Task: estimate the DFT (PBE) result for Ti3NbC4 (P-43m) (+2% uniaxial strain along [110]).
Answer: D(E) averaged from about 0.2 eV below to about 0.2 eV above EF 0.402 states/eV per atom

Task: estimate the DFT (PBE) result for orthorhombic Si2 Ti1 Zr1 (#26).
Answer: unit cell dimension a 3.729 angstrom, lattice parameter b 5.179 angstrom, unit-cell parameter c 6.810 angstrom, density 4.930 g/cm3 and mean nearest-neighbor separation 2.550 angstrom